Computed values

| crystal | symmetry | system | theory | computed smallest direct gap [eV] |
|---|---|---|---|---|
| rhombohedral InGaSeTe | R3m, #160 | sheet, 1L | HSE06@PBE | 2.452 |